Calculated properties

[PBEsol with a finer k-mesh on r2SCAN+rVV10 geometries] a shorted capacitor of wurtzite Al0.67Sc0.33N (0001) between Pt(111) electrodes, 8 cation planes thick, ordered alloy with zigzag chains of the rarer cation, fcc Pt strained to fit the film, single domain, with 1/3 O added for each outermost cation at its top interface (remark: not checked against measurements; an interface reacted): energy difference between polarization states (up minus down) = 0.04 J/m^2
[spin-polarized r2SCAN+rVV10 on geometries relaxed without spin] a shorted capacitor of polar (Pca21) Hf0.5Zr0.5O2 (001) between O-ended IrO2(100) electrodes, 8 cation planes thick, ordered alloy, rutile IrO2 strained to fit the film, abrupt single-domain model, polarization counted from cubic fluorite, with 1/2 O removed and 1/2 F added for each outermost cation at its top interface (remark: not checked against measurements; an electrode reconstructed): energy difference between polarization states (up minus down) = 0.33 J/m^2